DFT results

* tetragonal Hf₅Fe₄Al [P4/mmm]: PBEsol (remark: without LO-TO splitting) ω_max(Γ) 278 1/cm
* orthorhombic Nb₂MoO₈ [Cmm2]: HSE06 (remark: doubtful: two programs disagree under PBEsol) ⟨d_NN⟩ 1.826 Å, distance from niobium to the closest atom in its first coordination shell 1.775 Å
* orthorhombic Pd₄In [Imma]: PBEsol formation energy per atom -0.30 eV per atom
* hexagonal Sc₃SnO₂ [P6₃/mmc], at the lattice parameters of Sc₃SnN₂: SevenNet-l3i5 (machine-learned potential) single-crystal elastic constant C44 72.69 GPa, polycrystalline Poisson's ratio ν (Hill average) 0.295, polycrystalline longitudinal sound velocity 6.425 km s⁻¹, aggregate shear-wave velocity V_S 3.464 km s⁻¹, Debye temperature derived from elastic moduli 460.8 K
* trigonal CaInAlF₆ [P312]: r2SCAN direction-averaged hole mass m_h (harmonic mean) 1.759 m_0, G_VRH 9.05 GPa, Young's modulus E in the Hill approximation 25.09 GPa, single-crystal elastic constant C11 73.96 GPa, single-crystal elastic constant C12 58.35 GPa
* ZrNiCuSi2 [I-4m2]: r2SCAN single-crystal elastic constant C33 288.9 GPa, single-crystal elastic constant C44 106.8 GPa, polycrystalline Poisson's ratio ν (Hill average) 0.270, polycrystalline longitudinal sound velocity 6.767 km s⁻¹, aggregate shear-wave velocity V_S 3.799 km s⁻¹, Debye temperature derived from elastic moduli 524.0 K
* trigonal RuAgF₆ [P-31c]: PBEsol V/N 15.0 Å³/atom
* LaCoRhPt3 [Imma]: r²SCAN+rVV10 (remark: not the ground state) computed E_g 0.00 eV